Calculated properties

- 2H-AlN, S atom occupying a N lattice site neighboring a missing N atom (SN–VN), charge -1, spin 1/2, about C1 symmetry, nucleus: Al with 3 N at 1.94 to 1.97 Å, with the most spin: PBEsol on HSE06 geometries ²⁷Al C<sub>Q</sub> -4.25 MHz, Voronoi atomic spin population ρ 0.183 electrons